Calculated properties

A tin dopant on a phosphorus site in GaP (charge +1, spin 1, about C3v symmetry, nucleus: P with 4 Ga at 2.35 to 2.36 Å, 7.72 Å from the atom with the most spin, mean of 6 alike) was studied in HSE06 (remark: the ground state is unsure; the isotropic part lacks core polarization), where its ³¹P Fermi contact hyperfine constant equals 6.54 MHz and its dipolar ³¹P hyperfine coupling T (A∥ = A_iso + 2T) equals 4.53 MHz. the gas-phase insertion Ti(CH3)2Cp2 + SiCl2 → Ti(SiCl2CH3)(CH3)Cp2 was studied in transition-state theory with Eckart tunneling on PW6B95-D3(BJ)//ωB97X-D3(BJ) (remark: the same calculation in ωB97M-V missed its lab check on rates; overstated, as the saddle lies below the reactants; may be far slower at low pressure), where its log₁₀ of the rate coefficient in cm³ molecule⁻¹ s⁻¹ at 100 °C in the high-pressure limit equals -12.6, its log₁₀ of the rate coefficient in cm³ molecule⁻¹ s⁻¹ at 200 °C in the high-pressure limit equals -13.2, its log₁₀ of the rate coefficient in cm³ molecule⁻¹ s⁻¹ at 300 °C in the high-pressure limit equals -13.6 and its log₁₀ of the rate coefficient in cm³ molecule⁻¹ s⁻¹ at 400 °C in the high-pressure limit equals -13.8. Within r2SCAN, cleavage through a sheet of interstitial H in the (110) plane of Nb (space group Im-3m) (3.24 H per nm² or 1 per 4 primitive cells of the plane, neutral cell, cut between atomic planes 2.34 Å apart) is found to have an unrelaxed separation energy at an opening displacement of 0.25 Å of 0.242 J m⁻², an unrelaxed separation energy at an opening displacement of 0.45 Å of 0.682 J m⁻², an unrelaxed separation energy at an opening displacement of 0.65 Å of 1.212 J m⁻², an unrelaxed separation energy at an opening displacement of 0.9 Å of 1.884 J m⁻², an unrelaxed separation energy at an opening displacement of 1.4 Å of 2.983 J m⁻² and an unrelaxed separation energy at an opening displacement of 2.2 Å of 3.925 J m⁻². Iron diffusing by the vacancy mechanism in ScAl (space group #221) (on Sc's site, paired with a vacancy of Sc) was studied in RPBE on r2SCAN geometries (remark: not checked against measurements; activation energies built on it missed their lab check), where its 3D migration barrier equals 1.27 eV and its highest transition-state energy among the impurity hops, referenced to the ground-state impurity–vacancy complex equals 1.27 eV. thermal ALD of Co on Co(0001) from CoCp2, then O₂, then CH₃OH (doses: 10 Pa for 2 s then 100 Pa for 10 s then 100 Pa for 10 s, with 5 s purges) was studied in a mean-field microkinetic model on rev-vdW-DF2 (worse than guessing on published processes) (remark: this model missed its lab check; may miss an oxide, with no Hubbard U; the model has no sink for the precursor's carbon, so any that stays limits growth; no sign that the precursor is stable; saturation is unsure, as dense layers rebuild the surface; rests on which adsorbates are assumed to crowd each other; the precursor may go on decomposing, so the real window may end far lower; the film may be impure), where its upper bound of the ALD temperature window, 50–400 °C scan equals 400 °C. Within PBE0-D3(BJ)//ωB97X-D3(BJ), the homogeneous gas-phase protolytic reaction between NbF₅ and HBr producing NbBrF₄ and HF (remark: the same calculation in ωB97M-V missed its lab check on activation energies; the saddle lies below the separated products) is found to have an enthalpy of the singlet transition state relative to the separated reactants at 298 K of 23.6 kJ/mol. a germanium dangling bond with two Si back-bonds and one Ge back-bond near the SiO₂/Si₀.₇₅Ge₀.₂₅(001) interface, Si₀.₇₅Ge₀.₂₅ relaxed (0.9 Å into the Si0.75Ge0.25 from interface 1, total charge 0, reaction: Ge• + HF → Ge-F + H) was studied in r2SCAN (remark: one path at one site in one model; the released atom ends up bonded, not free; the products have a lower arrangement; not checked against measurements), where its reverse energy barrier equals 0.86 eV and its energy of reaction (final minus initial state) equals 0.39 eV. Within ωB97X-D3(BJ), the gas-phase insertion Pt(CH3)2(cod) + SiHCl → Pt(SiHClCH3)(CH3)(cod) (cod: 1,5-cyclooctadiene) is found to have an internuclear separation of the reacting Pt–C bond in the first reactant of 2.06 Å, a Mayer bond order of the reacting Pt-C bond in the first reactant of 0.93 and a Hirshfeld charge of Pt in the first reactant of 0.36 e. Within r2SCAN, an In atom (bonded to 5 O; 3.45 Å from the defect) at an O vacancy (charge +2; the missing O was bonded to 1 In and 3 Zn; nearest metals Zn at 1.8 Å, Zn at 2.0 Å, In at 2.7 Å, Zn at 2.7 Å and In at 3.3 Å) in amorphous In-Zn oxide (In:Zn = 2:1) (remark: not checked against measurements; a learned potential made the glass; without the cell's charged background, about 0.2 eV higher per unit of positive charge; with the core hole its sign may differ) is found to have an initial-state In 1s core-level binding energy shift relative to the In average in the defect-free film of 0.16 eV and an In 1s BE shift (initial state only, same atom, defective minus pristine) of -0.02 eV. Within HSE06, Ag on Si's site in α-quartz SiO2 (space group P3221) (net spin 1 μB at charge 0 and 0 μB at charge -1) (remark: a lower electronic state was found; such barriers missed their lab check, and real ones can be far lower) is found to have a Marcus-theory energy barrier to hole capture, initial charge -1 of 0.31 eV. The recoil ejection of AlCl2 from the surface of α-Al₂O₃ (0001) surface after substituting 2 Cl for O at 5.1 per square nanometre, starting from the bare surface (kick along the outward normal to the group AlCl2 as a whole, which has 2 Al-Cl bonds to the surface and whose Al lies 1.59 Å below the highest atom, 1.37 nm² cell at 0 K) was studied in r2SCAN molecular dynamics (remark: not checked against measurements; may be off, as the trajectory didn't conserve energy well; the threshold for a recoil of one of its atoms alone could be quite different), where its minimum recoil energy for the Al to leave as AlCl₃ equals 4.14 eV. Within HSE06-D3//r2SCAN+rVV10, SiMe3Cl adsorbed on bare Si(111), with adatoms and rest atoms (2×2) (coverage 0.65 per nm², reacted: split into SiC3H9 (on Si) and Cl (on Si), 1 Si-Cl bond opened) (remark: the same calculation in r2SCAN+rVV10 missed its lab check; other products may be lower) is found to have an adsorption energy with surface reaction, referenced to the gas-phase molecule (exothermic negative) of -2.35 eV. Within DD-RSH-CAM, an antimony dopant on a tellurium site in rhombohedral Bi₂Te₃ (space group #166) (on the 6c site with 3 Bi + 2 Te neighbours at a mean 3.36 Å) (remark: this method missed its lab check) is found to have a most positive stable charge of 0.00 e and a lowest stable defect charge state of -1 e. An O atom (neighbours Zn at 1.90 Å (which has 3 O), Ga at 1.90 Å (4 O), Zn at 2.02 Å (4 O); 3.12 Å from the defect) at an O vacancy with one H 3.7 Å away (charge -1; as H on metal; the missing O was bonded to 2 Ga and 1 Zn; the metals nearest to the vacant site are Zn at 1.4 Å, In at 1.9 Å, Zn at 2.3 Å, Ga at 3.0 Å and Zn at 3.3 Å) in amorphous In-Ga-Zn oxide (In:Ga:Zn = 1:1:2) was studied in HSE06 ΔSCF on r2SCAN geometries (remark: not checked against measurements; a learned potential made the glass; metals trap two of the electrons, and in HSE06 such forms are almost never as stable as charge +1; without the cell's charged background, about 0.2 eV higher per unit of positive charge), where its O 1s XPS binding energy shift vs. the mean over O atoms in the defect-free film equals 0.01 eV. perovskite BaTiO3 with 1 Bi for Ba and 1 Na for Ba in 8 formula units (lowest arrangement found, stress-free, space group P4mm, pseudocubic axes a ≤ b ≤ c) was studied in LDA (remark: not checked against measurements; functionals give different space groups; includes local shifts around the defects), where its mean polar off-centring of titanium along the a axis equals 0.000 Å, its average polar displacement of Ti along b equals 0.000 Å and its polar displacement parallel to c averaged over titanium sites equals 0.177 Å. Within PBEsol on HSE06 geometries, a complex of a phosphorus dopant on a carbon site and a magnesium dopant on a silicon site in 4H-SiC (4H polytype, charge +1, spin 1, on the quasi-cubic site of C and the quasi-cubic site of Si, about Cs symmetry, nucleus: Mg with 4 C at 2.02 to 2.44 Å and 1 P at 2.36 Å, part of the defect, 2.11 Å from the atom with the most spin) (remark: the isotropic part lacks core polarization) is found to have a ²⁵Mg Fermi contact term a_iso of -0.07 MHz and a b(²⁵Mg) = (A∥ − a)/2 of -1.03 MHz. zinc blende ZnO co-doped with 8.33% Na and 8.33% In on the cation sites (stress-free, one quasi-random Zn40Na4In4O48 cell) was studied in r2SCAN+rVV10 (remark: not checked against measurements), where its energy difference from the wurtzite phase, E − E_wurtzite equals 15.3 meV per formula unit. diffusion of H along the Cu(111)–β-Si₃N₄(0001) coincidence boundary (matched at 9:1 surface cells, rotated by 0°, Si3N4 strained by -0.3% and -0.3%) was studied in PBEsol (remark: the same calculation in r2SCAN missed its lab check; an idealized interface), where its H interstitial migration barrier along [-101] equals 0.70 eV and its H interstitial migration barrier along [1-21] equals 0.70 eV. Within PBEsol, polar o-HfO₂ co-doped on the cation sublattice with Mg (6.25%) and Ta (12.5%) (stress-free, one quasi-random Hf26Ta4Mg2O64 cell, uniform polarization reversal with oxygen crossing the cation planes, through Pbcm) (remark: the same calculation in r2SCAN+rVV10 missed its lab check; real films switch at far lower fields) is found to have an intrinsic E_c from the steepest slope of the path (forward) of 17.9 MV/cm and an intrinsic coercive field from the maximum slope of the switching path, backward of 19.7 MV/cm. An I atom (bonded to Si) of intact adsorbed SiH2I2 on hydroxylated wurtzite ZnO(0001) (5.6 bridging OH/nm²) (coverage 0.92 per nm²) was studied in r2SCAN+rVV10 (remark: the slab has an unscreened polarization field; at best metastable, as a reacted form is lower; a bond of the surface opens), where its bond distance R(I–Si) equals 2.57 Å and its height above the topmost non-hydrogen atom of the adsorbate-free surface equals 1.4 Å. Within r2SCAN+rVV10, diamond(100)-(2×1) with each dimer atom capped by one H, plus 1.0 nm⁻² adsorbed HF (1.01 nm² cell) (remark: a rebuilt layer, which a real surface needn't reach) is found to have a Q_Bader (mean) of added F bound to 1 C of -0.69 e and a d_F-C (avg.), added F bound to 1 C of 1.401 Å. Within LDA on r2SCAN+rVV10 geometries, a free-standing (101) slab of polar orthorhombic (Pca21) Hf₀.₅Zr₀.₅O₂ with 8 cation layers (polar axis c, Hf and Zr in alternate planes, with 1 NH3 taken up on each face per 37 Å² cell) (remark: not checked against measurements; includes the effect of the field from its faces' net charge; the bare film is only metastable; it may have no barrier to the lower form; only metastable) is found to have a total-energy change on adsorption per NH₃ added to the pristine slab (negative if stabilizing) of -1.850 eV. Within r2SCAN+rVV10, the band of the C-H stretch of CH bonded to two C and Ru (4 modes per cell) at the reacting site after the step C5H5* → C5H4* + H* (earlier: Cp is adsorbed alone) on uncovered (0001) face of ruthenium (1.0 nm² cell) (remark: such values missed their lab check in r2SCAN+rVV10; the product may have lower forms) is found to have an ω_harm (lowest mode of the band) of 3141 1/cm and a highest harmonic frequency in the band of 3183 1/cm. the Si-N cleavage reaction in the SiN_x wet etch by aqueous HF (model cluster Si(OH)₃-NHSiH₃) (2 further explicit waters, etchant at 1 mol/L, associative path) was studied in r2SCAN-D4/SMD//B3LYP-D4 (remark: this method missed its lab check), where its G(reactant complex) − G(separated reactants) at 25 °C equals 14.0 kJ/mol, its first transition-state free energy referenced to the reactants at infinite separation (silicon–fluorine bond formation, 25 °C) equals 46.4 kJ/mol, its ΔG(INT) vs. separated reactants (adduct, 25 °C) equals -16.0 kJ/mol, its ΔG_TS2 relative to the free reactants (Si-N breaking, T = 25 °C) equals -3.1 kJ/mol and its ΔG of the product complex vs. separated reactants (25 °C) equals -43.4 kJ/mol.